Simulation summary

crystal  symmetry  system  theory  remark  result
fcc Cu Σ27(115)[1-10] symmetric tilt grain boundary with a solute Zr atom  -  most compressed Cu substitutional site, solute coverage 1/1.00 nm⁻²  r2SCAN  this method missed its lab check  E_seg relative to a substitutional site in bulk Cu (negative if bound) 0.46 eV
clean tungsten (110) surface  -  ordered monolayer of the thiol C6HF5S (R-SH → RS* + ½ H2, R = pentafluorophenyl), grafting density 2.83 molecules/nm², 1 per simulation cell  rev-vdW-DF2  this kind of calculation missed its lab check; such changes were mostly too negative; a packing with broken molecules is lower, so the layer may not last  work function shift ΔΦ on coating -0.13 eV
isolated Ag adatom on Ta(110) under 3% biaxial tensile strain  -  -  transition-state theory on PBEsol with r2SCAN+rVV10's prefactor  not checked against measurements  per-path rate constant for hopping in the lowest-barrier direction at 25 °C 5.4e+06 s⁻¹; per-path rate constant for hopping in the lowest-barrier direction at 100 °C 6.1e+07 s⁻¹; per-path rate constant for hopping in the lowest-barrier direction at 250 °C 9.7e+08 s⁻¹; per-path rate constant for hopping in the lowest-barrier direction at 400 °C 4.5e+09 s⁻¹
a-GaZnO (Ga:Zn = 5:1)  -  O atom (bonded to 3 Ga; 3.38 Å from the defect) at interstitial H (charge -1; as a hydroxyl; nearest metals Ga at 2.5 Å, Zn at 2.5 Å, Ga at 2.6 Å, Ga at 2.7 Å and Ga at 2.9 Å)  r2SCAN  such values missed their lab check; a learned potential made the glass; metals trap two of the electrons  NQCC C_Q for ¹⁷O 6.26 MHz; η_Q 0.21
SrTiO3 (perovskite, 8 f.u. cell, 1 Na in place of Sr, 1 Nb in place of Ti)  -  1 SQS, σ = 0, Cm, a_pc ≤ b_pc ≤ c_pc, monodomain, 0 K, clamped lattice  PBEsol  the same calculation in r2SCAN+rVV10 missed its lab check; seems to include a switch that may be irreversible; the cell is polar, so this may be a frozen ferroelectric's response; omits the quantum motion that keeps real SrTiO3 non-polar  ΔD/(ε_0 ΔE) along c between E = ±1 MV/cm 244; ΔP_c at 1 MV/cm (E ∥ c, stiffer sense) 9.18 μC cm⁻²; U_stored (1 MV/cm, E ∥ c, stiffer polarity) 4.09 J/cm³; induced dipole moment per unit volume at 1 MV/cm along +c or −c, whichever is dielectrically softer 33.80 μC cm⁻²; energy stored per unit volume at 1 MV/cm with the field along c in the more easily polarised sense 8.53 J/cm³
a shorted capacitor of polar (Pca21) Hf0.5Zr0.5O2 (111) between Rh(111) electrodes  -  6 cation planes thick, ordered alloy, fcc Rh strained to fit the film, abrupt single-domain model, polarization counted from cubic fluorite, with 1/2 O added and 1/2 H added for each outermost cation at its top interface, polarized away from the top interface  PBEsol with a finer k-mesh on r2SCAN+rVV10 geometries  the same calculation in HSE06 missed its lab check  electron barrier Φ_e at the interface with negative bound polarization charge 2.00 eV; Φ_n (P pointing toward the interface) 1.94 eV; hole SBH at the interface on the tail side of the polarization vector 2.04 eV; hole barrier Φ_h at the interface with positive bound polarization charge 2.10 eV
ZnTe  -  Sn atom occupying a Zn lattice site (SnZn), uncharged, Sn shifted off its lattice site, akin to an interstitial next to a vacancy, 1E20 defects per cm³  HSE06 (partly with r2SCAN force constants) + T-matrix and Boltzmann transport  the same calculation in r2SCAN missed its lab check  average defect scattering rate of 0.5 THz phonons from mass contrast alone 0.018 ns⁻¹; average defect scattering rate of 1 THz phonons from mass contrast alone 0.71 ns⁻¹; average defect scattering rate of 1.5 THz phonons from mass contrast alone 13 ns⁻¹; average defect scattering rate of 2 THz phonons from mass contrast alone 8.4 ns⁻¹
a-In–Ga–Zn–O with cation ratio In:Ga:Zn = 1:2:1  -  O atom (bonded to 2 In, 1 Ga and 1 Zn; to 2 In and 1 Ga without the defect; 3.59 Å from the defect) at an O vacancy holding two H (charge +2; as one H on metal and a hydroxyl; the missing O was bonded to 2 Ga and 1 Zn; nearest metals Ga at 1.7 Å, Zn at 2.1 Å, Ga at 2.9 Å, Ga at 3.1 Å and Zn at 3.3 Å)  r2SCAN  not checked against measurements; a learned potential made the glass; includes a lasting rearrangement of the glass; without the cell's charged background, about 0.2 eV higher per unit of positive charge; with the core hole its sign may differ  initial-state chemical shift of the O 1s binding energy from its mean in the defect-free film 0.24 eV; initial-state contribution to the O 1s binding energy shift, referenced to the same atom with no defect present 0.62 eV
diamond cubic Si  Fd-3m  Bi on Si's site next to Sb on Si's site, net spin 0 μB at charge +2 and 1 μB at charge +1  r2SCAN  the pair isn't bound at some charges; depends on the cell's size; such energies were too low in their lab check  vertical PL energy, conduction band electron captured by the defect at q = +2 0.29 eV; Franck-Condon photoionization energy for electron release from charge +1 0.34 eV; vertical luminescence energy for valence-band hole capture, initial defect charge +1 0.43 eV; vertical absorption energy for exciting a valence band electron to the defect at charge +2 0.48 eV
the reaction Hf(CH3O)(MeCp)2N* → Hf(CH3O)(MeCp)2* + N* on Hf/N-terminated HfN(100)  -  -  harmonic transition-state theory on rev-vdW-DF2  this method missed its lab check on barriers  log10 of the rate constant of the forward reaction in s⁻¹ at 200 °C -16.4; log10 of the rate constant of the forward reaction in s⁻¹ at 300 °C -11.3; log10 of the rate constant of the forward reaction in s⁻¹ at 400 °C -7.7; log10 of the reverse rate constant in s⁻¹ at 300 °C, per site at unit coverages 8.1
Sn_4 cluster on H-terminated 4H-SiC(0001) (one H per top-layer Si atom)  -  lowest-energy isomer identified, without surface reaction  r2SCAN+rVV10  this method missed its lab check  energy per atom to break the cluster up completely into isolated adatoms on the surface 1.90 eV; E_(N−1) + E_1 − E_N (adsorbed clusters and isolated adatom) 3.17 eV; cluster binding energy per atom with respect to atoms in vacuum (> 0 if bound) 2.41 eV; energy required to break up into separate 2- and 2-atom clusters on the surface 3.90 eV
low-cristobalite SiO2(101) (single-silanol coverage: 4.9 nm⁻²)  -  band of the O-H stretch of OH bonded to Hf and Zn (one mode per cell) at the reacting site after the step Hf-O-H* + ZnEt2 → Hf-O-ZnEt* + C2H6 (earlier: HfCl4 binds at O-H and loses Cl as HCl, then H2O replaces the grafted group's Cl with OH, releasing HCl (three times)), 1.6 nm² supercell  PBEsol  another conformer than in r2SCAN+rVV10; the product may have lower forms  mean internuclear distance r of the bonds taking part in the stretch 0.968 Å
Mn-containing Σ7 (0001) CSL twist boundary in hcp Ru  -  Ru-site substitution, solute areal density 2.26 nm⁻²  PBEsol + Landauer transport  the same calculation in r2SCAN missed its lab check on pure metals' clean boundaries; the functionals differ widely on the added resistance; what a magnetic solute adds depends strongly on the functional; may not be converged  excess specific resistance relative to the clean boundary 0.058 fΩ m²; areal resistance 0.683 fΩ m²; mean electron reflection probability 53.4 %; area-normalised Landauer conductance, G/A 0.7816 ×10¹⁵ S/m²
elementary step C2H2* + * → CHC* + H* on Ir(100)  -  -  optB88-vdW//rev-vdW-DF2  the same calculation in rev-vdW-DF2 missed its lab check  barrier height from the adsorbed reactant to the transition state 1.00 eV; E_TS relative to the gas-phase reactant -2.55 eV
NbB2  P6/mmm  vacancy-mediated Sn diffusion, Nb-site substitutional–vacancy pair, vacancy also on the Nb site  optB86b-vdW on r2SCAN geometries  the same calculation in r2SCAN missed its lab check  activation energy of diffusion at a fixed vacancy concentration 4.47 eV
homogeneous gas-phase protolytic reaction between Ti(NH2)Cl3 and NH3 producing Ti(NH2)2Cl2 and HCl  -  -  ωB97X-D3(BJ)  -  S(products) − S(reactants) at 298 K and 1 bar -14.4 J/(mol K); vibrational zero-point term in Δ_rH -9.5 kJ/mol
threefold-coordinated (sp²) amorphous BN  -  reaction B-N + HBr → B-Br + H-N of one molecule with one B-N bond, single reaction site chosen for low E_product, 1.48 Å bond, first shell of attacked B: 3 N, of leaving N: 3 B, θ at N = 102° and 143° relative to the bond  r2SCAN+rVV10  this method missed its lab check on reaction energies; the glass is a bond-switching model; other bonds change too; the molecule splits at another bond first  ΔG_r (T = 25 °C, p_i = 1 bar for every gas) -1.39 eV; ΔG_r (T = 400 °C, p_i = 1 bar for every gas) -0.80 eV; ΔG_r (T = 900 °C, p_i = 1 bar for every gas) -0.03 eV
GaAl7N8  Cm  Cr in an interstitial position (Cr_i), ordered alloy  r2SCAN  a lower state may be missing  number of unpaired electrons in the -2 charge state 4
monoclinic HfO2(-111) with oxygen replaced by sulfur at 3.1 per nm², starting from the clean surface  -  recoil ejection of HfS from the surface, kick away from the surface along its normal, on HfS as a whole incl. bridging ligands, 4 Hf-O, 1 Hf-S and 1 S-Hf anchoring bonds, Hf 1.48 Å below the topmost atom, 1.31 nm² cell, 0 K  RPBE on r2SCAN geometries  not checked against measurements  unrelaxed removal energy of neutral HfS (all atoms fixed) 14.95 eV
SiH3Cl* → SiH2Cl* + H* on Co/Si-terminated CoSi(100) with 2.6 acac per nm²  -  1.56 nm² cell, acac: acetylacetonate  RPBE//rev-vdW-DF2  the barrier may be too high, as the path starts above the reactants' lowest state  reverse E_a relative to isolated adsorbed products 1.02 eV; E_TS relative to the gas-phase reactant 0.92 eV
Au adatom on Zn(0001)  -  -  PBEsol  the same calculation in r2SCAN+rVV10 missed its lab check on barriers  adatom migration barrier for hopping in the most favourable direction 0.101 eV; exchange diffusion barrier with a surface atom 0.618 eV
Mo  Im-3m  W-N pair (W on Mo's site and interstitial N), 1.94 Å pair in a 108-site cell, 4 host atoms common to both first shells, N–Mo coordination number 5  r2SCAN  -  relaxation volume difference ΔΩ_rel (pair minus sum of isolated defects) 0.3 Å^3; largest displacement among the host lattice atoms 0.36 Å; Bader charge on W 0.15 e; closest W-Mo contact 2.60 Å; distance of the tungsten atom from its nominal lattice position 0.36 Å; Bader charge on N -1.53 e
the reaction Ru(CH3)F4* + H* → RuF4* + CH4* on Al/Ru-terminated RuAl(110)  -  -  rev-vdW-DF2  this method missed its lab check; the barrier may be far too high, as the top wasn't joined to the reactant; no saddle, as the path falls straight to the products  activation energy along the proposed path, from separately adsorbed reactants 1.24 eV
fluorinated (111)-oriented bixbyite In2O3 surface with 3.4 μ-F per nm²  -  C atom (in C5H7O2; bonded to 3 H and C; one of 2 alike) of reacted acetylacetone (enol) (split into C5H7O2 (on In) and H (on O)), surface coverage 0.56 nm⁻²  PBEsol ΔSCF on r2SCAN+rVV10 geometries  its lab check passed, but had no case like this; other products may be lower  C 1s core ionization energy (relative to the vacuum level of the surface with no adsorbate, calibrated using one experimental peak) 290.18 eV
a-InGaO (In:Ga = 1:2)  -  O atom (bonded to 3 Ga at 1.86 to 1.91 Å), quenched sample no. 3, free of defects  HSE06 on r2SCAN geometries  such values missed their lab check; a learned potential made the glass  NQCC C_Q for ¹⁷O 4.56 MHz
A-La2O3  -  Ge atom occupying a La lattice site (GeLa), charge -2, spin 1/2, about C1 symmetry, nucleus: O with 1 Ge at 1.94 Å and 3 La at 2.37 to 2.55 Å, 1.94 Å from the atom with the most spin  PBEsol on HSE06 geometries  this charge is never the stable one  ¹⁷O hyperfine coupling (A_xx + A_yy + A_zz)/3 -3.30 MHz; electron–nuclear dipolar coupling constant T for ¹⁷O (A∥ = A_iso + 2T) -9.17 MHz; oxygen-17 quadrupole coupling constant (QCC) -2.49 MHz; spin-up minus spin-down electron count in the atom's Voronoi cell 0.070 electrons
Cu2Al3  P-3m1  randomly placed Cu atoms on Al sites, 6.0 per 100 lattice sites, or 10% of the Al sites, atoms at rest, averaged over directions  LDA + Kubo-Greenwood on PBEsol geometries  -  residual resistivity ρ_0 12.4 micro-ohm cm; ρ_res/c (c = defect concentration) 2.1 μΩ cm per % of sites
amorphous In-Ga-Zn oxide (In:Ga:Zn = 2:1:2)  -  O atom (neighbours Zn at 1.95 Å (which has 4 O), Ga at 2.07 Å (5 O), In at 2.21 Å (6 O), In at 2.29 Å (6 O); 3.53 Å from the defect) at an O vacancy holding one H (charge +1; as H on metal; the missing O was bonded to 2 Ga and 1 Zn; nearest metals Ga at 1.7 Å, Zn at 2.1 Å, Ga at 2.8 Å, Zn at 2.9 Å and In at 3.4 Å)  r2SCAN  such values missed their lab check; a learned potential made the glass; includes a lasting rearrangement of the glass  NQCC C_Q for ¹⁷O -2.13 MHz; η_Q 0.48
Ti2CN  I41/amd  vacancy-mediated Nb diffusion, ordered alloy, substitutional on the Ti site, paired with a Ti vacancy  PBEsol on r2SCAN geometries  the same calculation in r2SCAN missed its lab check; diffusion in real samples may be far faster  equilibrium-vacancy diffusion activation energy with μ_Ti set to bulk Ti 10.63 eV
bare MgO(100) surface  -  reaction Mg* + 2 HCl(g) + 2 THF(g) → Mg vacancy holding 2 H + MgCl2(THF)2(g) at a top Mg atom (originally bonded to 5 O), surface unit cell of 1.41 nm²  rev-vdW-DF2//r2SCAN+rVV10  not checked against measurements  ΔE_overall per atom removed -1.21 eV
cubic diamond (C)  -  Sn–O defect pair (SnC–OC), charge +1, spin 1/2, about Cs symmetry, nucleus: C with 4 C at 1.53 to 1.55 Å, 2.32 Å from the atom with the most spin, mean of 2 alike  HSE06  -  smallest-magnitude principal value of the ¹³C hyperfine tensor 33.8 MHz; principal ¹³C hyperfine coupling constant of intermediate magnitude 34.1 MHz; largest-magnitude principal component of the carbon-13 HFC tensor 50.3 MHz; core polarisation term of the ¹³C isotropic HFCC -4.82 MHz
rhombohedral LaAlO3  -  Co atom occupying an Al lattice site (CoAl), total magnetization (μB): 3 for q = -1, 2 for q = -2  r2SCAN  -  ΔQ (-1/-2) 1.97 amu^½ Å; max. atomic displacement, -1/-2 0.07 Å